First-principles data

SiO2 on the polar planes of GaN, added O atom (bonded to 3 Ga at 1.92 to 1.95 Å; 1.4 Å into the GaN from the interface at the Ga face (0001) of GaN) at an N vacancy with added O (charge -1; 1.4 Å into the GaN from the interface at the Ga face (0001) of GaN) in a stack
functional: HSE06
remark: one small model of the interface
net charge on O from ground-state IAO population analysis: -0.73 e

non-crystalline SiO2 layer over a non-crystalline InGaZnO4 underlayer, added O atom (bonded to 2 Ga at 1.91 to 1.92 Å, 1 In at 2.10 Å and 1 Zn at 2.11 Å; 4.4 Å into the amorphous InGaZnO4 from the interface) at interstitial O (charge -2; 4.4 Å into the amorphous InGaZnO4 from the interface) in a stack
functional: HSE06
remark: one small model of the interface; atoms move off their sites
net charge on O from ground-state IAO population analysis: -0.88 e